Q: What does RPBE give for silica (SiO<sub>2</sub>) (space group P3<sub>1</sub>21, #152) (α-quartz structure, in tension along [10-10], other stresses relaxed) (remark: past the peak, where the crystal may have given way)?
A: The true tensile stress at 38.1% strain is 50.6 GPa.

Q: What does rev-vdW-DF2 give for Ru(tmm)(CO)3 adsorbed on Ru(0001) precovered with 5.0 O per nm² (1.59 nm² cell, tmm: trimethylenemethane)?
A: The nearest-neighbor distance from adsorbate Ru to surface Ru is 2.71 Å, the d<sub>min</sub>(C–Ru), adsorbate C to surface Ru is 1.99 Å, the longest ruthenium-carbon bond length in the adsorbate is 2.24 Å, the d<sub>max</sub>(C-C) within the adsorbate is 1.49 Å and the longest carbon-oxygen bond length in the adsorbate is 1.21 Å.